[rev-vdW-DF2] W2S3Se in P3m1: ΔEf = -0.9 eV/atom
[DFT (PBE)] Nd3CoGaS7 in P63: ΔEf = -1.8 eV/atom
[DFT (PBE)] Ta3AlC2 MAX phase: ΔEf = -0.6 eV/atom
[PET-OMAD-S (machine-learned potential)] Cs2Tl2BrCl5 in I4mm: ΔEf = -1.3 eV/atom
[PET-OMat-S (machine-learned potential)] VMo3 in Cmmm: ΔEf = -0.1 eV/atom
[r2SCAN meta-GGA] Cs3ZnBr5 in I4/mcm: ΔEf = -1.9 eV/atom
[DFT (PBEsol)] InNa3O2 in Pmmm: ΔEf = -0.9 eV/atom
[DFT (PBEsol)] TiCrAlC in P-6m2, 0% unlike-species pairs, P3m1 ordering: ΔEf = -0.5 eV/atom